At the SevenNet-0+D3(BJ) (machine-learned potential) level, trigonal SrCuO₆I (No. 149) (+1.5% [11̄00] uniaxial strain, lateral dimensions fixed) shows a frequency of the lowest Γ-point optical mode (negative values denote imaginary frequencies) of 107.9 cm⁻¹.
At the r2SCAN+rVV10 level, Tl2Pb2S3 (C2/m) (+2% biaxial strain in the (001) plane) shows a frequency of the lowest Γ-point optical mode (negative values denote imaginary frequencies) of 31.63 cm⁻¹.
According to r²SCAN, triclinic InBiTa₂O₈ (No. 2) has a frequency of the lowest Γ-point optical mode (negative values denote imaginary frequencies) of 50.83 cm⁻¹.
At the GGA-PBEsol level, orthorhombic LaScInN₃ (No. 44) shows a frequency of the lowest Γ-point optical mode (negative values denote imaginary frequencies) of 99.05 cm⁻¹.
According to GGA-PBEsol, rhombohedral ordered Mg₀.₂₅Hg₀.₇₅Se₀.₂₅Te₀.₇₅ (No. 160) ((0001) in-plane biaxial strain of +1.6%) has a frequency of the lowest Γ-point optical mode (negative values denote imaginary frequencies) of 16.63 cm⁻¹.
At the GGA-PBEsol level, tetragonal MgLiCuSnS₄ (No. 82) (biaxially strained by +3% in the (001) plane, cell otherwise fixed) shows a frequency of the lowest Γ-point optical mode (negative values denote imaginary frequencies) of 84.01 cm⁻¹.
According to GGA-PBEsol, trigonal In₆P₂AsSb₃ (No. 156) has a frequency of the lowest Γ-point optical mode (negative values denote imaginary frequencies) of 23.83 cm⁻¹, an average lattice thermal conductivity at 300 K of 7.066 W m⁻¹ K⁻¹, a κL perpendicular to c at 300 K of 7.962 W m⁻¹ K⁻¹ and an orientation-averaged phonon thermal conductivity at 300 K for isotopically pure material of 7.084 W m⁻¹ K⁻¹.
According to HSE, NbV2C2 (R-3m) has a frequency of the lowest Γ-point optical mode (negative values denote imaginary frequencies) of 162.0 cm⁻¹.
At the r2SCAN+D3(BJ) level, triclinic ZrAuCl₆ (No. 2) shows a frequency of the lowest Γ-point optical mode (negative values denote imaginary frequencies) of 55.07 cm⁻¹.
According to LDA, 1T-tin diselenide (+4.5% axial strain in the [112̄0] direction) has a frequency of the lowest Γ-point optical mode (negative values denote imaginary frequencies) of 129.0 cm⁻¹.
At the PET-OMat-S (machine-learned potential) level, cubic CaLaAuGa (No. 216) shows a frequency of the lowest Γ-point optical mode (negative values denote imaginary frequencies) of 57.75 cm⁻¹.
At the PET-OMat-S (machine-learned potential) level, VO2 (Fm-3m) shows a frequency of the lowest Γ-point optical mode (negative values denote imaginary frequencies) of 343.7 cm⁻¹.
At the rVV10 level, trigonal ZrWS₃Te (No. 156) shows a frequency of the lowest Γ-point optical mode (negative values denote imaginary frequencies) of 20.41 cm⁻¹.
At the HSE level, V4CN (P-3m1) shows a frequency of the lowest Γ-point optical mode (negative values denote imaginary frequencies) of 96.91 cm⁻¹.
According to r²SCAN, stannite-type Cu₂HgSiTe₄ (+1.6% axial strain in the [100] direction) has a frequency of the lowest Γ-point optical mode (negative values denote imaginary frequencies) of 35.74 cm⁻¹.
According to GGA-PBEsol, tetragonal MgGaP (No. 129) has a frequency of the lowest Γ-point optical mode (negative values denote imaginary frequencies) of 57.37 cm⁻¹.
At the MACE-MPA-0 (machine-learned potential) level, tetragonal Sc₄TiC₄ (No. 87) shows a frequency of the lowest Γ-point optical mode (negative values denote imaginary frequencies) of 217.9 cm⁻¹.
According to MACE-MPA-0 (machine-learned potential), tetragonal Na₂TlPSe₄ (No. 121) has a frequency of the lowest Γ-point optical mode (negative values denote imaginary frequencies) of 16.24 cm⁻¹.
According to r²SCAN, monoclinic CsRbThBaS₄ (No. 10) has a frequency of the lowest Γ-point optical mode (negative values denote imaginary frequencies) of 44.58 cm⁻¹.
According to r2SCAN+rVV10, trigonal Sn₂As₂STe₄ (No. 164) (in the Sn₂Sb₂STe₄ lattice) has a frequency of the lowest Γ-point optical mode (negative values denote imaginary frequencies) of -82.27 cm⁻¹.
According to BLYP, trigonal SrLaPt₂Zn₂ (No. 164) has a frequency of the lowest Γ-point optical mode (negative values denote imaginary frequencies) of 55.32 cm⁻¹.
According to GGA-PBEsol, orthorhombic Ni₆FeSb (No. 65) has a frequency of the lowest Γ-point optical mode (negative values denote imaginary frequencies) of 111.4 cm⁻¹.
At the r²SCAN level, HfSi2GeO8 (Immm) shows a frequency of the lowest Γ-point optical mode (negative values denote imaginary frequencies) of 51.74 cm⁻¹, an average lattice thermal conductivity at 300 K of 8.974 W m⁻¹ K⁻¹ and an orientation-averaged phonon thermal conductivity at 300 K for isotopically pure material of 9.058 W m⁻¹ K⁻¹.
At the SevenNet-0 (machine-learned potential) level, AlNbO4 (Pnc2) (+1.6% uniaxial strain along [100]) shows a frequency of the lowest Γ-point optical mode (negative values denote imaginary frequencies) of 118.4 cm⁻¹.